r²SCAN predicts that La3Bi5O12 (I-43m) has an E_f of -2.25 eV atom⁻¹.

HSE06 predicts that Al4SrO7 (#15) has an E_f of -3.17 eV atom⁻¹.

r²SCAN predicts that Ir2Mg2B (#127) has an E_f of -0.46 eV atom⁻¹.

r²SCAN predicts that BaTiO2(O2) (P4bm) has an E_f of -2.65 eV atom⁻¹.

PBEsol gives Ti7Au2N6 (#164) an E_f of -1.62 eV atom⁻¹.

r²SCAN gives La6MoO12 (R-3) an E_f of -3.44 eV atom⁻¹.

r²SCAN predicts that Ir4Si3Sb (#14) has an E_f of -0.60 eV atom⁻¹.

MS2 predicts that Ir5Si3 (#166) has an E_f of -0.45 eV atom⁻¹.

r²SCAN gives NdCsTe2 (#166) an E_f of -1.69 eV atom⁻¹.

r2SCAN+U predicts that Ni5Al6O24As4 (#12) has an E_f of -2.15 eV atom⁻¹.

r²SCAN predicts that RhBO3 (P-62c) has an E_f of -1.68 eV atom⁻¹.

r²SCAN predicts that SnMn3Ge2 (#191) has an E_f of -0.07 eV atom⁻¹.

r²SCAN gives Ir5Ce2Ba (#166) (no spin) an E_f of -0.60 eV atom⁻¹.

r²SCAN predicts that Ni2ZnSi (Fm-3m) has an E_f of -0.36 eV atom⁻¹.

r²SCAN gives AlScBeO4 (#62) an E_f of -3.42 eV atom⁻¹.

r²SCAN gives chalcopyrite CaGeN2 an E_f of -0.76 eV atom⁻¹.